Computed values

Calculations on the (100) surface of Rb3AuPb4 (Pmmn) with r²SCAN yield a specific surface energy of 0.24 J m-2.

With r2SCAN+rVV10, we obtain for a (110)-oriented BaAs$_2$P surface (C2/m) a specific surface energy of 0.57 J m-2.

Calculations on a (10$\bar{1}$1)-oriented LiHo$_3$GeS$_7$ surface (P6$_3$) with r²SCAN (remark: may be polar) yield a specific surface energy of 0.83 J m-2.

Calculations on the (21-30) surface of Pt2TlBi (P-6m2) with r2SCAN+rVV10 yield a specific surface energy of 1.05 J m-2.

Calculations on a (101)-oriented intermetallic NdFe6Ga6 surface (Immm) with r²SCAN yield a specific surface energy of 1.54 J m-2.

With r²SCAN, we obtain for the (11-23) surface of FeCrO3 (R3c) a specific surface energy of 1.74 J m-2.

With r²SCAN, we obtain for the (101) surface of CaZr2Ir2 (I4/mmm) a specific surface energy of 1.52 J m-2.

With r2SCAN+rVV10, we obtain for the (101) surface of Pd2SeI2 (I41/amd) a specific surface energy of 0.45 J m-2.

Calculations on a (001)-oriented Ti$_5$Sb surface (Cmmm) with r²SCAN yield a specific surface energy of 1.60 J m-2.

With r2SCAN+rVV10, we obtain for the (60-1) surface of SbI (C2/m) a specific surface energy of 0.15 J m-2.

With r²SCAN, we obtain for a (33$\bar{1}$)-oriented Mg$_2$CdSe$_3$ surface (Cc) a specific surface energy of 0.48 J m-2.

Calculations on a (10$\bar{2}$)-oriented Sr$_2$ScF$_7$ surface (P2$_1$/c) with r²SCAN yield a specific surface energy of 0.59 J m-2.

Calculations on a (112)-oriented AgSn$_2$Te$_3$ surface (Immm) with r²SCAN yield a specific surface energy of 0.29 J m-2.

With r²SCAN, we obtain for a (01$\bar{1}$2)-oriented α-gallium orthophosphate surface a specific surface energy of 0.74 J m-2.

With r2SCAN+rVV10, we obtain for a (0001)-oriented sodium metathioborate surface (R$\bar{3}$c) a specific surface energy of 0.28 J m-2.

Calculations on a (11$\bar{2}$0)-oriented Zr$_6$PtSb$_2$ surface (P$\bar{6}$2m) with r²SCAN yield a specific surface energy of 1.64 J m-2.

Calculations on a (001)-oriented CaNbO$_4$ surface (P$\bar{1}$) with r²SCAN yield a specific surface energy of 0.95 J m-2.

With r²SCAN, we obtain for a (10$\bar{1}$2)-oriented V$_2$CAs MAX phase surface a specific surface energy of 1.81 J m-2.

With r2SCAN+rVV10, we obtain for the (111) surface of POBr2F (Pnma) a specific surface energy of 0.10 J m-2.

With r²SCAN, we obtain for the (131) surface of Fe5B6 (Cmmm) a specific surface energy of 1.81 J m-2.

Calculations on a (011)-oriented MnSc$_2$Se$_2$S$_2$ surface (Imma) with r²SCAN yield a specific surface energy of 0.72 J m-2.

Calculations on a (31-42)-oriented surface of NdCo12B6 (neodymium cobalt boride) (R-3m) with r²SCAN yield a specific surface energy of 2.75 J m-2.

Calculations on the (01-1) surface of CaAsP2 (P-1) with r²SCAN yield a specific surface energy of 0.71 J m-2.

Calculations on a (11$\bar{1}$)-oriented Mg$_4$SiS$_6$ surface (Cc) with r²SCAN yield a specific surface energy of 0.51 J m-2.

Calculations on a (001)-oriented MnFeCo$_2$ surface (P4/mmm) with r²SCAN yield a specific surface energy of 2.65 J m-2.

With r²SCAN, we obtain for a (210)-oriented Ti$_{10}$OsSb$_5$ surface (I422) a specific surface energy of 1.40 J m-2.

Calculations on a (0001)-oriented Y$_3$IrO$_6$ surface (R$\bar{3}$) with r²SCAN yield a specific surface energy of 1.28 J m-2.

Calculations on a (110)-oriented wurtzite-derived Zn$_3$WN$_4$ surface with r²SCAN yield a specific surface energy of 1.03 J m-2.

Calculations on a (100)-oriented CoC$_5$H$_5$O$_4$NS·3H$_2$O surface (P2$_1$) with r2SCAN+rVV10 yield a specific surface energy of 0.27 J m-2.

With r2SCAN+rVV10, we obtain for a (20$\bar{1}$)-oriented ZnSnAsP surface (Cc) a specific surface energy of 0.88 J m-2.

Calculations on a (114)-oriented MnFe$_7$ surface (I4/mmm) with r²SCAN yield a specific surface energy of 2.34 J m-2.

Calculations on a (111)-oriented half-Heusler LiInGe surface with r²SCAN yield a specific surface energy of 0.71 J m-2.